## GaAl7N8 (gallium aluminum nitride) [Cm], Pd interstitial (Pd_i), an ordered alloy
G0W0 from r2SCAN + r2SCAN relaxation energies results
remark: a lower state may be missing; less sure for a partly filled d or f shell; the host's gap may be too narrow; not converged with the cell's size; not checked against measurements
transition level above valence band (-1/-2): 5.18 eV

## ZrSiO4 [I41/amd], Ti-for-Si substitution (Ti_Si)
r2SCAN with HSE06 band edges results
remark: less sure for a partly filled d or f shell; the host's gap may be too narrow; this method missed its lab check
transition level above valence band (0/-1): 5.57 eV
transition level below conduction band (0/-1): 0.88 eV

## Ca substituting for W in free-standing monolayer 2H-WS2
rev-vdW-DF2 results
remark: such values missed their lab check
transition level above valence band (0/-1): 0.83 eV
transition level below conduction band (0/-1): 1.03 eV
transition level relative to the vacuum level (0/-1): -5.10 eV
transition level above valence band (-1/-2): 1.78 eV
transition level below conduction band (-1/-2): 0.08 eV
transition level relative to the vacuum level (-1/-2): -4.15 eV

## C [Fd-3m], Nb on C's site, net spin 1 μB at charge 0 and 2 μB at charge -1
HSE06 results
transition level above valence band (0/-1): 3.68 eV
transition level below conduction band (0/-1): 1.61 eV

## InAl3P4 (indium aluminum phosphide) [P-43m], Re-for-In substitution (Re_In), an ordered alloy
r2SCAN with HSE06 band edges results
remark: spin-orbit coupling matters here, and is left out; less sure for a partly filled d or f shell; the host's gap may be too narrow
transition level above valence band (+2/+1): 0.43 eV
transition level below conduction band (+2/+1): 1.98 eV
transition level above valence band (+1/0): 0.96 eV
transition level below conduction band (+1/0): 1.45 eV
transition level above valence band (0/-1): 2.20 eV
transition level below conduction band (0/-1): 0.20 eV

## cubic BAs, H interstitial (H_i), net spin 1 μB at charge 0 and 0 μB at charge -1, in a metastable form at charge -1
r2SCAN results
remark: this method missed its lab check
transition level above valence band (0/-1): 1.22 eV
transition level below conduction band (0/-1): 0.16 eV

## ferroelectric NbLiO3 [R3c], Mn-for-Li substitution (Mn_Li)
G0W0 from r2SCAN + r2SCAN relaxation energies results
remark: less sure for a partly filled d or f shell; an unsure finite-size correction; the carriers may be the host's own; a charge may not be stable; the host's gap is unsure; a doubtful quasiparticle; not converged with the cell's size; not checked against measurements
transition level above valence band (+6/+5): 0.47 eV

## Si2CN4 [Aea2], Mo-for-Si substitution (Mo_Si)
HSE06 results
remark: less sure for a partly filled d or f shell; a charge may not be stable; the carriers may be the host's own; the host's gap may be too narrow
transition level above valence band (-2/-3): 5.67 eV
transition level below conduction band (-2/-3): 0.11 eV

## sinoite (Si2N2O), vanadium-for-Si substitution, in its lowest form at each charge
HSE06 results
remark: not checked against measurements
transition level above valence band (+1/0): 1.61 eV
pressure coefficient of the transition level's height above the valence band (+1/0): 25 meV/GPa
pressure coefficient of the transition level's depth below the conduction band (+1/0): 33 meV/GPa

## cubic AlAs, Si-for-Al substitution next to an O-for-As substitution (Si_Al–O_As), in its lowest form at each charge
r2SCAN results
remark: the pair may not be bound; one charge would lose its carrier to a band; not checked against measurements
transition level above valence band (+2/+1): -0.04 eV
pressure coefficient of the transition level's height above the valence band (+2/+1): -104 meV/GPa
pressure coefficient of the transition level's depth below the conduction band (+2/+1): 84 meV/GPa

## Se on S's site in free-standing monolayer GeS (puckered)
dielectric-dependent range-separated hybrid r2SCAN results
remark: the defect holds the carrier little better than the perfect sheet does; one charge is never the lowest in HSE06 (negative U); an unsure charge correction; such values missed their lab check
transition level above valence band (-1/-2): 3.29 eV
transition level below conduction band (-1/-2): 0.17 eV
transition level relative to the vacuum level (-1/-2): -2.86 eV

## Al4Sb3As [P-43m], Sr on Al's site, an ordered alloy
r2SCAN+rVV10 with HSE06 band edges results
remark: spin-orbit coupling matters here, and is left out; this method missed its lab check
transition level above valence band (0/-1): 0.55 eV
transition level below conduction band (0/-1): 0.87 eV

## α-quartz SiO2, H interstitial next to a Zr-for-Si substitution (H_i–Zr_Si), net spin 0 μB at charge +1 and 1 μB at charge 0
r2SCAN results
remark: one charge is never the lowest (negative U); this method missed its lab check
transition level above valence band (+1/0): 4.68 eV
transition level below conduction band (+1/0): 1.92 eV

## rhombohedral AlLaO3 [R-3c], Ce-for-Al substitution (Ce_Al)
r2SCAN with HSE06 band edges results
remark: less sure for a partly filled d or f shell; r2SCAN misplaces the host's 4f levels; the host's gap may be too narrow; not checked against measurements
transition level above valence band (+1/0): 4.32 eV
transition level below conduction band (+1/0): 1.00 eV

## ScAl7N8 (scandium aluminum nitride) [Cm], Mn-for-Al substitution (Mn_Al), an ordered alloy, on the 2a site with 4 N neighbours at a mean 1.91 Å
DD-RSH-CAM results
remark: less sure for a partly filled d or f shell; a charge may not be stable; the carriers may be the host's own; this method missed its lab check
transition level above valence band (+4/+2): 0.09 eV
transition level below conduction band (+4/+2): 5.92 eV

## HfZrO4 (hafnium zirconium oxide) [Pc], H interstitial next to a W-for-Hf substitution (H_i–W_Hf), net spin 0 μB at charge +3 and 1 μB at charge +2
DD-r2SCAN results
remark: the pair isn't bound at some charges
transition level above valence band (+3/+2): 3.18 eV
transition level below conduction band (+3/+2): 3.15 eV

## Al8SbAs7 [F-43m], O-for-As substitution (O_As), an ordered alloy, on the 24g site with 4 Al neighbours at a mean 2.47 Å
DD-RSH-CAM results
remark: this method missed its lab check
transition level above valence band (+1/-1): 1.05 eV
transition level below conduction band (+1/-1): 0.74 eV

## Y_i in amorphous LaAlO3, mean over cells' lowest sites
r2SCAN+rVV10 on r2SCAN geometries results
remark: not checked against measurements; a learned potential made the glass; charge or spin leaves the guest in some cells
transition level above valence band (+3/+2): 3.19 eV

## cubic La2O3 [Ia-3], Pd interstitial (Pd_i)
r2SCAN with HSE06 band edges results
remark: a lower state may be missing; less sure for a partly filled d or f shell; r2SCAN misplaces the host's 4f levels; a charge may not be stable; the host's gap may be too narrow
transition level above valence band (+3/+2): 1.09 eV
transition level below conduction band (+3/+2): 3.83 eV

## InAl3As4 (indium aluminum arsenide) [P-43m], Pt-for-Al substitution (Pt_Al), an ordered alloy
r2SCAN with HSE06 band edges + a polaron self-interaction correction results
remark: spin-orbit coupling matters here, and is left out; may be too deep; less sure for a partly filled d or f shell; a charge may not be stable
transition level above valence band (0/-1): 1.09 eV
transition level below conduction band (0/-1): 1.06 eV

## Sb on Bi's site in free-standing monolayer BiOCl
r2SCAN+rVV10 with spin–orbit coupling results
remark: one charge is never the lowest in HSE06 (negative U); such values missed their lab check
transition level above valence band (+2/+1): 0.90 eV
transition level below conduction band (+2/+1): 1.95 eV
transition level relative to the vacuum level (+2/+1): -6.84 eV
transition level above valence band (+1/0): 0.40 eV
transition level below conduction band (+1/0): 2.45 eV
transition level relative to the vacuum level (+1/0): -7.34 eV

## β-Si3N4, N vacancy next to a C-for-N substitution (V_N–C_N), on the N site with 3 Si neighbours at a mean 1.73 Å and the N site with 3 Si neighbours at a mean 1.74 Å, net spin 1 μB at charge +1 and 0 μB at charge 0, in a metastable form at charge +1
r2SCAN results
remark: one charge is never the lowest (negative U); this method missed its lab check
transition level above valence band (+1/0): 0.50 eV
transition level below conduction band (+1/0): 4.49 eV

## BN [F-43m], interstitial Mn
G0W0 from r2SCAN + r2SCAN relaxation energies results
remark: a lower state may be missing; less sure for a partly filled d or f shell; an unsure finite-size correction; the host's gap may be too narrow; not converged with the cell's size; not checked against measurements
transition level above valence band (+2/+1): 1.39 eV

## tetragonal PbTiO3 [P4mm], interstitial Co
HSE06 results
remark: a lower state may be missing; less sure for a partly filled d or f shell; a charge may not be stable; the host's gap is unsure; this method missed its lab check
transition level above valence band (+1/0): 2.95 eV
transition level below conduction band (+1/0): 0.17 eV
transition level above valence band (0/-1): 3.10 eV
transition level below conduction band (0/-1): 0.02 eV

## Ru_i in amorphous GeO2, mean over cells' lowest sites
PBEsol on r2SCAN geometries results
remark: not checked against measurements; a learned potential made the glass
transition level above valence band (+3/+1): 0.76 eV
transition level above valence band (+1/0): 2.28 eV
transition level above valence band (0/-1): 2.78 eV

## rhombohedral BaTiO3 [R3m], Mg on Ti's site
r2SCAN with HSE06 band edges + a polaron self-interaction correction results
remark: a charge may not be stable; the host's gap is unsure; the carriers probably lie mostly on the host's atoms
transition level above valence band (0/-1): 0.60 eV
transition level below conduction band (0/-1): 3.36 eV
transition level above valence band (-1/-2): 0.65 eV
transition level below conduction band (-1/-2): 3.31 eV

## zinc-blende ZnS, vanadium-for-Zn substitution, net spin 2 μB at charge +1 and 3 μB at charge 0
HISS results
remark: this method missed its lab check
transition level above valence band (+1/0): 1.79 eV
transition level below conduction band (+1/0): 2.14 eV

## InGaZnO4 (indium gallium zinc oxide) [P2/m], In vacancy next to a Si-for-Ga substitution (V_In–Si_Ga), with its cations ordered, on the In site with 6 O neighbours at a mean 2.19 Å, net spin 1 μB at charge +1 and 2 μB at charge 0, in a metastable form at charge +1 and 0
DD-r2SCAN results
remark: the same atoms are lower as another defect; may be a broken-symmetry spin state; one charge is never the lowest (negative U)
transition level above valence band (+1/0): 0.53 eV
transition level below conduction band (+1/0): 3.55 eV

## bixbyite In2O3 [Ia-3], N on O's site next to a vacancy of In, on the In site with 6 O neighbours at a mean 2.19 Å, net spin 0 μB at charge +2 and 1 μB at charge +1
HSE06 results
remark: it has rearranged away from the named sites; one charge is never the lowest (negative U)
transition level above valence band (+2/+1): 2.40 eV
transition level below conduction band (+2/+1): 0.20 eV

## quartz-type GeO2, S-for-O substitution (S_O), net spin 0 μB at charge +2 and 1 μB at charge +1, in a metastable form at charge +2
r2SCAN results
remark: the same atoms are lower as another defect; this method missed its lab check
transition level above valence band (+2/+1): 0.15 eV
transition level below conduction band (+2/+1): 4.06 eV

## diamond cubic Si, substitutional Sn dopant next to a substitutional Au dopant (Sn_Si–Au_Si), net spin 2 μB at charge +1 and 1 μB at charge 0
HISS results
remark: the spin is unsure; this method missed its lab check
transition level above valence band (+1/0): 0.46 eV
transition level below conduction band (+1/0): 0.96 eV

## NO-for-S substitution in a free-standing octahedral (1T) SnS2 monolayer
r2SCAN+rVV10 results
remark: such values missed their lab check
transition level above valence band (0/-1): 1.42 eV
transition level below conduction band (0/-1): 0.54 eV
transition level relative to the vacuum level (0/-1): -5.70 eV